Formula & Space group & Method & Result \\
\hline
MgCdO$_{2}$ & P4/mmm, tetragonal & PBE+D3 & G$_{Hill}$ 67.03 GPa; E$_{VRH}$ 172.2 GPa; ΔH$_{mix}$ relative to MgO (Fm$\bar{3}$m) and CdO (Fm$\bar{3}$m) 130.6 meV/atom; ν$_{VRH}$ 0.284; longitudinal wave speed c$_{L}$ in a polycrystal 6.169 km s⁻¹; polycrystalline transverse sound velocity 3.385 km s⁻¹ \\
TeSe & C2, monoclinic & r2SCAN+D3(BJ) & G$_{Hill}$ 12.90 GPa; E$_{VRH}$ 32.33 GPa; enthalpy of mixing ΔH$_{mix}$ with respect to pure P3121 tellurium and P3121 selenium -21.74 meV/atom; ν$_{VRH}$ 0.253; longitudinal wave speed c$_{L}$ in a polycrystal 2.631 km s⁻¹; polycrystalline transverse sound velocity 1.513 km s⁻¹ \\
GaAl$_{5}$P$_{4}$Sb$_{2}$ & Cm, monoclinic & MACE-MPA-0 (machine-learned potential) & G$_{Hill}$ 35.44 GPa; E$_{VRH}$ 91.78 GPa; ν$_{VRH}$ 0.295; empirical-model Hv 5.351 GPa \\
Rb4PdPtC4 & C2/m & PET-OMat-S+D3(BJ) (machine-learned potential) & G$_{Hill}$ 16.23 GPa; E$_{VRH}$ 42.44 GPa; highest Gamma-point phonon wavenumber of the calculated cell 1813 cm-1; ΔH$_{mix}$ relative to Rb$_{2}$PdC$_{2}$ (P$\bar{3}$m1) and Rb$_{2}$PtC$_{2}$ (P$\bar{3}$m1) 0.376 meV/atom; ν$_{VRH}$ 0.307; longitudinal wave speed c$_{L}$ in a polycrystal 3.643 km s⁻¹ \\